[HSE06 + SOC] monoclinic Bi2(SO4)3 (C2/c), valence-band holes: Seebeck coefficient S at T = 600 K and doping concentration 1e+18 cm⁻³ = 782 μV/K, Seebeck coefficient S at T = 600 K and doping concentration 1e+19 cm⁻³ = 583 μV/K, Seebeck coefficient S at T = 600 K and doping concentration 1e+20 cm⁻³ = 385 μV/K, Seebeck coefficient S at T = 600 K and doping concentration 1e+21 cm⁻³ = 184 μV/K
[r2SCAN + SOC] GaRhF6 (R-3), holes (remark: The holes are so heavy that they may hop rather than move in bands, which the calculation assumes): Seebeck coefficient S at T = 600 K and doping concentration 1e+18 cm⁻³ = 867 μV/K, Seebeck coefficient S at T = 600 K and doping concentration 1e+19 cm⁻³ = 668 μV/K, Seebeck coefficient S at T = 600 K and doping concentration 1e+20 cm⁻³ = 470 μV/K, Seebeck coefficient S at T = 600 K and doping concentration 1e+21 cm⁻³ = 269 μV/K
[r2SCAN meta-GGA] orthorhombic Sc3AsO7 (C2221) (remark: signs depend on the cell's orientation): piezoelectric constant e14 = -0.11 C/m², piezoelectric constant e25 = -0.09 C/m², piezoelectric constant e36 = -0.55 C/m²
[r2SCAN meta-GGA] Na2PdS2 (Cmc21): maximum thickness-shear electromechanical coupling coefficient k² = 1.1 %, thin-film piezo coefficient e31f (max.) = 0.14 C/m², maximum harvesting FOM (e_31,f)²/(ε_0ε_r) = 0.16 GPa
[r2SCAN+U] triclinic NiTa2Te2O10 (P-1), T = 300 K: κ_lat = 4.5 W m⁻¹ K⁻¹, isotopically pure lattice thermal conductivity = 4.5 W m⁻¹ K⁻¹, κ_lat (grain size 100 nm) = 3.2 W m⁻¹ K⁻¹, lattice thermal diffusivity (D_lat) = 1.8 mm²/s, ρc_v = 2.51 MJ/(m³ K), heat-capacity-weighted relative anharmonic linewidth (% of phonon frequency) = 2.0
[r2SCAN + SOC] trigonal Bi2O2S (P-3m1): S (undoped, τ ∝ 1/DOS, 900 K) = -687 μV/K
[r2SCAN + SOC] cubic Ba4AgSb3O12 (Im-3m) (remark: The undoped crystal's own electrons and holes change the coefficient by 10 μV/K or more up to 10¹⁹ per cm³ at 600 K and up to 10²⁰ at 900 K, and the second set's often at heavier doping and lower temperature too. Those values, of which some even have their sign reversed, hang on the gap, and on giving electrons and holes the same relaxation time. r2SCAN usually makes a gap too narrow. HSE06 gives these bands a gap of 1.23 eV): undoped electrical conductivity over relaxation time at 300 K = 0.0010 ×10¹⁸ per Ω m s, undoped electrical conductivity over relaxation time at 600 K = 0.14 ×10¹⁸ per Ω m s, undoped electrical conductivity over relaxation time at 900 K = 0.91 ×10¹⁸ per Ω m s
[r2SCAN+rVV10] triclinic Ba2LaGaS5 (P-1): Ga–S nearest-neighbor distance = 2.23 Å, La–S nearest-neighbor distance = 2.81 Å, Ba–S nearest-neighbor distance = 3.13 Å
[HSE06 + SOC] La2SnO2S3 (Pnma), holes: Seebeck coefficient S at T = 900 K and doping concentration 1e+18 cm⁻³ = 716 μV/K, Seebeck coefficient S at T = 900 K and doping concentration 1e+19 cm⁻³ = 518 μV/K, Seebeck coefficient S at T = 900 K and doping concentration 1e+20 cm⁻³ = 326 μV/K, Seebeck coefficient S at T = 900 K and doping concentration 1e+21 cm⁻³ = 160 μV/K
[r2SCAN meta-GGA] monoclinic Sr2BiRuO6 (P21/c): mean on-site interatomic force constant (IFC) for Sr = 102 N/m, mean on-site interatomic force constant (IFC) for Bi = 178 N/m, mean on-site interatomic force constant (IFC) for Ru = 472 N/m, mean on-site interatomic force constant (IFC) for O = 133 N/m
[HSE06 + SOC] hexagonal Sr2(NO3)(OH)3 (P-62m), n-type carriers: Seebeck coefficient S at T = 300 K and doping concentration 1e+18 cm⁻³ = -610 μV/K, Seebeck coefficient S at T = 300 K and doping concentration 1e+19 cm⁻³ = -413 μV/K, Seebeck coefficient S at T = 300 K and doping concentration 1e+20 cm⁻³ = -222 μV/K, Seebeck coefficient S at T = 300 K and doping concentration 1e+21 cm⁻³ = -75 μV/K
[r2SCAN meta-GGA] monoclinic MgGe(PO4)2 (C2/m), T = 600 K: median velocity of phonons carrying heat along the worst-conducting direction = 2.1 km s⁻¹, median lifetime of the phonons responsible for heat conduction along the hardest heat-flow direction = 1.8 ps
[r2SCAN+U] monoclinic Fe(TeO3)F (P21/c): theoretical minimum vertical gap between the valence and conduction bands = 2.75 eV, theoretical E_g (with SOC) = 2.66 eV
[r2SCAN+rVV10] CsYSe4 (P4/nbm), at 600 K: median velocity of phonons carrying heat along the worst-conducting direction = 1.5 km s⁻¹, median lifetime of the phonons responsible for heat conduction along the hardest heat-flow direction = 8.7 ps
[r2SCAN and r2SCAN+rVV10] monoclinic InBr3 (C2/m): frequency of the highest polar LO mode = 225 cm^-1
[r2SCAN meta-GGA] orthorhombic Zn3BeO4 (Pmn21): maximum thickness-shear electromechanical coupling coefficient k² = 8.7 %, thin-film piezo coefficient e31f (max.) = 1.04 C/m², maximum harvesting FOM (e_31,f)²/(ε_0ε_r) = 12.9 GPa